Crystal & Case & Method & Remark & Result \\
\hline
amorphous In-Ga-Zn-O (In:Ga:Zn = 2:1:3) & O atom (bonded to 1 In, 1 Ga and 2 Zn; 2.24 Å from the defect) at interstitial H (charge -1; as H on metal; nearest metals Zn at 1.6 Å, In at 1.9 Å, Zn at 2.4 Å, Zn at 2.5 Å and Ga at 2.9 Å) & HSE06 on r²SCAN geometries & such values missed their lab check; a learned potential made the glass; usually not the lowest form at this charge & ¹⁷O C_Q 1.40 MHz \\
amorphous In-Ga-Zn-O (In:Ga:Zn = 4:2:3) & O atom (bonded to 3 In and 1 Zn; 2.55 Å from the defect) at an O vacancy holding one H (charge -1; as H on metal; the missing O was bonded to 3 In and 1 Zn; nearest metals In at 2.0 Å, In at 2.0 Å, Zn at 2.3 Å, In at 2.7 Å and Zn at 3.2 Å) & HSE06 on r²SCAN geometries & such values missed their lab check; a learned potential made the glass; it may ionize in a larger cell; metals trap two of the electrons, and in HSE06 such forms are almost never as stable as charge +1 & ¹⁷O C_Q 2.67 MHz \\
a-In-Zn-O (cation ratio In:Zn = 2:1) & O atom (of a hydroxyl; neighbours In at 2.18 Å (which has 5 O), In at 2.22 Å (4 O), In at 2.59 Å (6 O); H at 0.991 Å; 0.99 Å from the defect) at an O vacancy holding two H (charge +2; as one H on metal and a hydroxyl; the missing O was bonded to 4 In; nearest metals In at 1.9 Å, In at 2.4 Å, In at 2.5 Å, In at 2.9 Å and Zn at 3.5 Å) & LAK on r²SCAN geometries & such values missed their lab check; a learned potential made the glass & ¹⁷O C_Q -4.44 MHz; EFG asymmetry parameter η 0.72 \\
a-In-Ga-O (cation ratio In:Ga = 1:1) & O atom (bonded to 2 In and 2 Ga at 1.84 to 2.57 Å), non-defective cell, melt-quench realization 8 & r²SCAN with semicore states & such values missed their lab check; a learned potential made the glass & ¹⁷O C_Q 3.72 MHz \\
a-Ga-Zn-O (cation ratio Ga:Zn = 5:1) & O atom (bonded to 2 Ga and 1 Zn; 3.59 Å from the defect) at interstitial H (charge +1; as a hydroxyl; nearest metals Ga at 2.5 Å, Ga at 2.5 Å, Ga at 2.8 Å, Zn at 3.1 Å and Zn at 3.3 Å) & LAK on r²SCAN geometries & such values missed their lab check; a learned potential made the glass & ¹⁷O C_Q 5.33 MHz \\
a-In-Zn-O (cation ratio In:Zn = 1:1) & O atom (bonded to 3 In; 3.69 Å from the defect) at interstitial H (charge -1; as H on metal; nearest metals In at 1.8 Å, In at 2.7 Å, Zn at 2.9 Å, In at 2.9 Å and Zn at 3.5 Å) & LAK on r²SCAN geometries & such values missed their lab check; a learned potential made the glass; the structure isn't a minimum in HSE06; usually not the lowest form at this charge & ¹⁷O C_Q 5.32 MHz \\
a-Ga-Zn-O (cation ratio Ga:Zn = 1:1) & O atom (bonded to 2 Ga and 2 Zn; 2.77 Å from the defect) at an O vacancy holding one H (charge +1; as H on metal; the missing O was bonded to 1 Ga and 3 Zn; nearest metals Zn at 2.0 Å, Zn at 2.0 Å, Ga at 2.1 Å, Zn at 2.1 Å and Ga at 3.2 Å) & HSE06 on r²SCAN geometries & such values missed their lab check; a learned potential made the glass & ¹⁷O C_Q 2.10 MHz \\
amorphous In-Ga-Zn oxide (In:Ga:Zn = 1:3:2) & O atom (bonded to 1 In and 2 Ga; 2.43 Å from the defect) at interstitial H (charge -1; as a hydroxyl; nearest metals Ga at 2.4 Å, Ga at 2.7 Å, Ga at 2.7 Å, In at 2.7 Å and In at 2.8 Å) & DFT (r2SCAN) & such values missed their lab check; a learned potential made the glass; metals trap two of the electrons, and in HSE06 such forms are almost never as stable as charge +1 & ¹⁷O C_Q 4.41 MHz; EFG asymmetry parameter η 0.26 \\
a-Ga-Zn-O (cation ratio Ga:Zn = 1:5) & O atom (bonded to 4 Zn at 1.96 to 2.05 Å) (the higher in coupling of 2 such), non-defective cell, melt-quench realization 6 & LAK on r²SCAN geometries & such values missed their lab check; a learned potential made the glass & ¹⁷O C_Q -1.91 MHz \\
amorphous In-Ga-Zn-O (In:Ga:Zn = 1:1:2) & O atom (bonded to 1 In, 1 Ga and 2 Zn; 2.45 Å from the defect) at two interstitial H from a split H2 (charge 0; as one H on metal and a hydroxyl; the metals nearest to either H are Zn at 1.6 Å, Zn at 2.5 Å, In at 2.6 Å, In at 2.6 Å and In at 2.8 Å) & LAK on r²SCAN geometries & such values missed their lab check; a learned potential made the glass & ¹⁷O C_Q -2.40 MHz \\
amorphous In-Ga-Zn-O (In:Ga:Zn = 10:1:1) & O atom (bonded to 2 In and 1 Zn; 1.54 Å from the defect) at interstitial H (charge -1; as a hydroxyl; nearest metals In at 2.6 Å, In at 2.6 Å, In at 2.7 Å, In at 2.8 Å and In at 3.1 Å) & DFT (r2SCAN) & such values missed their lab check; a learned potential made the glass; it may ionize in a larger cell; metals trap two of the electrons, and in HSE06 such forms are almost never as stable as charge +1; the sign means little, as η is near 1 & ¹⁷O C_Q 4.98 MHz; EFG asymmetry parameter η 0.95 \\
amorphous In-Zn oxide (In:Zn = 5:1) & O atom (bonded to 2 In and 1 Zn; to 3 In and 1 Zn without the defect; 2.73 Å from the defect) at an O vacancy (charge +2; the missing O was bonded to 4 In; nearest metals In at 2.0 Å, In at 2.5 Å, In at 2.9 Å, In at 3.0 Å and Zn at 3.2 Å) & HSE06 on r²SCAN geometries & such values missed their lab check; a learned potential made the glass; includes a lasting rearrangement of the glass & ¹⁷O C_Q 3.61 MHz \\
a-In-Zn-O (cation ratio In:Zn = 1:2) & O atom (bonded to 1 In and 3 Zn at 1.94 to 2.11 Å), non-defective cell, melt-quench realization 6 & LAK on r²SCAN geometries & such values missed their lab check; a learned potential made the glass & ¹⁷O C_Q 1.64 MHz \\
a-In-Ga-O (cation ratio In:Ga = 1:5) & O atom (neighbours Ga at 1.92 Å (which has 5 O), Ga at 1.94 Å (5 O), In at 2.11 Å (5 O), Ga at 2.18 Å (5 O); 2.43 Å from the defect) at an O vacancy holding two H (charge 0; as two H on metals; the missing O was bonded to 1 In and 2 Ga; nearest metals Ga at 2.0 Å, In at 2.0 Å, Ga at 2.4 Å, Ga at 3.0 Å and Ga at 3.2 Å) & LAK on r²SCAN geometries & such values missed their lab check; a learned potential made the glass & ¹⁷O C_Q -2.22 MHz; EFG asymmetry parameter η 0.80 \\
amorphous In-Ga oxide (In:Ga = 1:2) & O atom (bonded to 1 In and 2 Ga; 3.28 Å from the defect) at an O vacancy holding one H (charge -1; as H on metal; the missing O was bonded to 3 Ga; nearest metals Ga at 1.6 Å, Ga at 2.1 Å, Ga at 2.9 Å, In at 3.1 Å and In at 3.4 Å) & LAK on r²SCAN geometries & such values missed their lab check; a learned potential made the glass; metals trap two of the electrons, and in HSE06 such forms are almost never as stable as charge +1; includes a lasting rearrangement of the glass & ¹⁷O C_Q 3.82 MHz \\
amorphous In-Ga-Zn-O (In:Ga:Zn = 1:4:1) & O atom (bonded to 1 In and 2 Ga; 1.91 Å from the defect) at interstitial H (charge -1; as a hydroxyl; nearest metals Ga at 2.5 Å, Ga at 2.6 Å, In at 2.8 Å, Ga at 2.8 Å and Ga at 3.6 Å) & LAK on r²SCAN geometries & such values missed their lab check; a learned potential made the glass; metals trap two of the electrons, and in HSE06 such forms are almost never as stable as charge +1; the sign means little, as η is near 1 & ¹⁷O C_Q -3.83 MHz \\
amorphous In-Ga-Zn-O (In:Ga:Zn = 2:3:1) & O atom (bonded to 1 In and 3 Ga; 3.68 Å from the defect) at interstitial H (charge +1; as a hydroxyl; nearest metals Ga at 2.4 Å, Ga at 2.5 Å, Ga at 2.9 Å, Ga at 2.9 Å and In at 3.4 Å) & DFT (r2SCAN) & such values missed their lab check; a learned potential made the glass & ¹⁷O C_Q 2.95 MHz; EFG asymmetry parameter η 0.49 \\
amorphous In-Ga-Zn-O (In:Ga:Zn = 3:2:1) & O atom (bonded to 2 In and 1 Ga; 2.32 Å from the defect) at interstitial H (charge +1; as a hydroxyl; nearest metals In at 2.3 Å, In at 2.5 Å, In at 2.6 Å, Zn at 2.7 Å and In at 2.8 Å) & LAK on r²SCAN geometries & such values missed their lab check; a learned potential made the glass & ¹⁷O C_Q 5.18 MHz \\
amorphous In-Ga-Zn oxide (In:Ga:Zn = 1:2:1) & O atom (bonded to 2 Ga and 1 Zn; 3.93 Å from the defect) at interstitial H (charge -1; as a hydroxyl; nearest metals Zn at 2.5 Å, Zn at 2.5 Å, Ga at 2.6 Å, Ga at 2.6 Å and Ga at 2.9 Å) & LAK on r²SCAN geometries & such values missed their lab check; a learned potential made the glass; metals trap two of the electrons, and in HSE06 such forms are almost never as stable as charge +1; includes a lasting rearrangement of the glass & ¹⁷O C_Q 5.33 MHz \\
a-In-Zn-O (cation ratio In:Zn = 1:3) & O atom (bonded to 3 In and 1 Zn at 2.00 to 2.36 Å), non-defective cell, melt-quench realization 7 & LAK on r²SCAN geometries & such values missed their lab check; a learned potential made the glass & ¹⁷O C_Q -1.96 MHz \\
amorphous-phase In$_{2}$O$_{3}$ & O atom (bonded to 3 In; 3.95 Å from the defect) at interstitial H (charge -1; as H on metal; nearest metals In at 1.9 Å, In at 2.0 Å, In at 2.8 Å, In at 3.0 Å and In at 3.3 Å) & LAK on r²SCAN geometries & such values missed their lab check; a learned potential made the glass; usually not the lowest form at this charge & ¹⁷O C_Q 4.16 MHz \\
amorphous In-Ga-Zn-O (In:Ga:Zn = 3:1:2) & O atom (bonded to 2 In and 1 Ga; 3.80 Å from the defect) at an O vacancy holding one H (charge -1; as H on metal; the missing O was bonded to 1 In and 3 Zn; nearest metals Zn at 1.7 Å, Zn at 1.9 Å, In at 2.0 Å, Zn at 2.1 Å and Zn at 3.3 Å) & HSE06 on r²SCAN geometries & such values missed their lab check; a learned potential made the glass; it may ionize in a larger cell; metals trap two of the electrons, and in HSE06 such forms are almost never as stable as charge +1 & ¹⁷O C_Q 4.99 MHz \\
amorphous-phase InGaZnO$_{4}$ & O atom (bonded to 1 In, 1 Ga and 1 Zn; 3.07 Å from the defect) at an O vacancy with one H 2.7 Å away (charge -1; as H on metal; the missing O was bonded to 1 In and 3 Zn; the metals nearest to the vacant site are In at 1.4 Å, Zn at 2.2 Å, Zn at 2.4 Å, Zn at 3.0 Å and In at 3.2 Å) & HSE06 on r²SCAN geometries & such values missed their lab check; a learned potential made the glass; metals trap two of the electrons, and in HSE06 such forms are almost never as stable as charge +1; includes a lasting rearrangement of the glass & ¹⁷O C_Q 6.18 MHz \\
a-In-Zn-O (cation ratio In:Zn = 1:5) & O atom (bonded to 1 In and 3 Zn; 2.59 Å from the defect) at interstitial H (charge -1; as H on metal; nearest metals In at 1.8 Å, Zn at 1.8 Å, Zn at 2.8 Å, Zn at 2.9 Å and Zn at 3.0 Å) & DFT (r2SCAN) & such values missed their lab check; a learned potential made the glass; usually not the lowest form at this charge & ¹⁷O C_Q -1.99 MHz; EFG asymmetry parameter η 0.75 \\
amorphous In-Ga oxide (In:Ga = 2:1) & O atom (bonded to 1 In and 2 Ga; 2.20 Å from the defect) at interstitial H (charge +1; as a hydroxyl; nearest metals In at 2.6 Å, In at 2.6 Å, In at 2.8 Å, Ga at 2.8 Å and Ga at 3.0 Å) & DFT (r2SCAN) & such values missed their lab check; a learned potential made the glass & ¹⁷O C_Q 5.11 MHz; EFG asymmetry parameter η 0.42 \\
a-In-Ga-O (cation ratio In:Ga = 3:1) & O atom (bonded to 3 In; 3.42 Å from the defect) at an O vacancy holding one H (charge +1; as H on metal; the missing O was bonded to 3 In; nearest metals In at 2.2 Å, In at 2.5 Å, In at 2.6 Å, In at 2.8 Å and Ga at 3.0 Å) & DFT (r2SCAN) & such values missed their lab check; a learned potential made the glass & ¹⁷O C_Q 4.63 MHz; EFG asymmetry parameter η 0.34 \\
a-Ga-Zn-O (cation ratio Ga:Zn = 2:1) & O atom (bonded to 2 Ga and 1 Zn; 3.67 Å from the defect) at an O vacancy (charge +2; the missing O was bonded to 2 Ga and 1 Zn; nearest metals Zn at 2.2 Å, Ga at 2.9 Å, Ga at 3.4 Å, Ga at 3.4 Å and Zn at 3.4 Å) & DFT (r2SCAN) & such values missed their lab check; a learned potential made the glass; includes a lasting rearrangement of the glass & ¹⁷O C_Q 5.27 MHz; EFG asymmetry parameter η 0.49 \\
amorphous In-Ga-Zn-O (In:Ga:Zn = 2:1:2) & O atom (bonded to 2 Ga and 2 Zn at 1.88 to 2.20 Å), non-defective cell, melt-quench realization 7 & r²SCAN with semicore states & such values missed their lab check; a learned potential made the glass & ¹⁷O C_Q -4.23 MHz \\
amorphous In-Ga-Zn oxide (In:Ga:Zn = 1:3:6) & O atom (bonded to 1 Ga and 3 Zn; 2.91 Å from the defect) at an O vacancy (charge +2; the missing O was bonded to 1 Ga and 3 Zn; nearest metals Ga at 2.0 Å, Zn at 2.1 Å, Zn at 2.7 Å, Zn at 2.8 Å and Ga at 3.4 Å) & HSE06 on r²SCAN geometries & such values missed their lab check; a learned potential made the glass & ¹⁷O C_Q -2.72 MHz \\
amorphous In-Ga-Zn oxide (In:Ga:Zn = 2:1:1) & O atom (bonded to 2 In and 1 Ga; 2.05 Å from the defect) at interstitial H (charge -1; as a hydroxyl; nearest metals Zn at 2.4 Å, Zn at 2.4 Å, Ga at 2.8 Å, In at 2.9 Å and Ga at 3.0 Å) & HSE06 on r²SCAN geometries & such values missed their lab check; a learned potential made the glass; it may ionize in a larger cell; metals trap two of the electrons, and in HSE06 such forms are almost never as stable as charge +1 & ¹⁷O C_Q 3.88 MHz \\